Calculated properties

Formula & Space group & System & Method & Remark & Result & experiment \\
\hline
Ti2Co3Ir2Pt & C2/m & - & HSE06 & - & bulk modulus 269 GPa & - \\
Fe5B2 & Cmmm & (100) surface, 4.3 Å film & r²SCAN & - & magnetic moment 2.0 μB per atom & - \\
Hf5Ta2C7 & P-1 & neutral B interstitial, 28-atom cell & r²SCAN & - & density of states within about 0.4 eV of the Fermi level 0.216 states/eV per atom & - \\
RuNi5 & Pmmn & - & PBEsol & - & density of states within about 0.4 eV of the Fermi level 1.619 states/eV per atom; spin polarisation near the Fermi level -12.29 %; largest spin moment on one atom 0.586 μB & - \\
Al5P4Sb & Cm & neutral P interstitial, 30-atom cell, from the pure elements & LDA & doubtful: it includes the strain energy of another functional's geometry & formation energy 2.5 eV & - \\
Al & I4/mmm & (110) face, 16.0 Å thick layer & r²SCAN & doubtful: it includes the strain energy of another functional's geometry & surface energy 1.1 J/m² & Al (fcc, Fm-3m): mean surface energy 1.1 J/m² \\
Y3AgAl3Ge2 & P31m & neutral missing Y atom, 27 atoms per supercell, pure elements as reference & PET-MAD-S 1.6 (machine-learned potential) & - & formation energy 2.5 eV & - \\
ordered Cd0.4Hg0.4Zn0.2S & I-4m2 & S-site As (next to 2 Hg and 2 Zn), x_As = 4% & HSE06 & - & calculated widest gap near the Fermi level 1.180 eV; calculated gap between filled and empty levels 0.000 eV & - \\
dhcp FeH & P63/mmc & (11-20) surface, 5.2 Å film & HSE06 & - & magnetic moment 1.5 μB per atom & - \\
SrRhPF & P4/nmm & P-site Sb, substituted fraction x = 1/8 & MACE-MPA-0 (machine-learned potential) & - & substitution energy 0.6 eV & - \\
Ba2BiTaO6 & C2/m & Ge substituting for Ta, 1 in 4 & vdW-DF-C09 & doubtful: the moment doesn't fit the electron count, so bands are partly filled on this k-mesh & net spin moment of the cell 0.659 μB; largest spin moment on one atom 0.034 μB & - \\
RbIn5S8 & C2/m & S-site Se (site 4 of 4), substituted fraction x = 1/16 & LDA & - & calculated widest gap near the Fermi level 1.054 eV; calculated gap between filled and empty levels 1.054 eV & - \\
Ti4InSnC2 & P-6m2 & neutral Ti-on-In antisite, 32-atom cell & PBEsol & - & density of states within about 0.4 eV of the Fermi level 0.554 states/eV per atom & - \\
Zn2OS & I-42d & - & r²SCAN & - & volume 15 Å³ per atom & - \\
Ca2CuGe2 & C2/m & (010) surface, 6.5 Å film & r²SCAN & - & density of states within about 0.2 eV of the Fermi level 0.640 states/eV per atom & - \\
Mg2Th & Fd-3m & neutral Th-on-Mg antisite, 24-atom cell & r²SCAN & - & density of states within about 0.4 eV of the Fermi level 0.939 states/eV per atom & - \\
Nb4Ni3Pt & Fmm2 & - & r²SCAN & - & formation energy -0.3 eV per atom & - \\
GaAl2B2P5 & Imm2 & - & HSE06 & - & calculated band gap 1.5 eV & - \\
ordered Ge0.5Si2Sn0.5C2 & Cm & neutral missing C atom (4-fold site), 30-atom supercell & r²SCAN & - & mean outward shift of the defect site's first shell of neighbours -0.043 Å; largest shift of a host atom 0.370 Å & - \\
ordered In0.5Ga0.5Cu & P4/mmm & - & LDA & - & density of states within about 0.4 eV of the Fermi level 0.321 states/eV per atom & - \\
NbNiSi & Pnma & - & r²SCAN & - & density of states within about 0.4 eV of the Fermi level 0.587 states/eV per atom; shear modulus (Hill average) 105.4 GPa; Young's modulus (Hill average) 272.8 GPa; Poisson's ratio (Hill average) 0.295; longitudinal speed of sound in a polycrystal 6.980 km/s; transverse speed of sound in a polycrystal 3.767 km/s & - \\
ordered Mg0.25Hg0.25Zn0.5S & I-42m & Hg-site Cu, substituted fraction x = 1/4 & r²SCAN+rVV10 & - & substitution energy 0.6 eV & - \\
ScZrGe & P4/nmm & (001) surface, 7.5 Å film & HSE06 & - & work function 3.0 eV & - \\
Ta3V2Si & Cmmm & - & OFR2 & doubtful: it includes the strain energy of another functional's geometry & energy of mixing from V5Si and Ta5Si in the Cmmm structure 20.8 meV/atom & - \\
TaMoB & - & thin (001)-oriented layer, approximately 8 Å thick, indexed in the ordered unit cell, with Re on the outermost Mo sites & vdW-DF3-opt1 & - & calculated band gap 0.0 eV & - \\
Zr3Zn4In2 & C2/m & - & OFR2 & - & density of states within about 0.2 eV of the Fermi level 0.440 states/eV per atom & - \\
BSeS & P-1 & neutral Li interstitial, 36-atom cell & HSE06+D3(BJ) & - & calculated widest gap near the Fermi level 1.474 eV; calculated gap between filled and empty levels 1.474 eV; net spin moment of the cell 1 μB; largest spin moment on one atom 0.209 μB & - \\
MgZrPd2 & - & thin (110)-oriented layer, ≈9 Å thick, Mg → Sn substitution at the outermost Mg sites & PBEsol & - & work function 4.2 eV & - \\
ZnSe & R3m & (11-20) face, 6.0 Å thick layer & r²SCAN & - & mean distance to the nearest neighbour 2.395 Å; distance between the film's outermost nuclei 4.314 Å; shortest distance between two atoms 2.368 Å & - \\
Rb2KCu3AsP & R3m & - & HSE06 & - & volume 27 Å³ per atom & - \\
Cu2Zn3 & Fdd2 & - & vdW-DF-cx & - & density of states within about 0.2 eV of the Fermi level 0.228 states/eV per atom & - \\
Cs2PbF6 & P-3m1 & (11-20) face, 12.8 Å thick layer & r²SCAN+SOC & doubtful: it includes the strain energy of another functional's geometry & surface energy 0.3 J/m² & - \\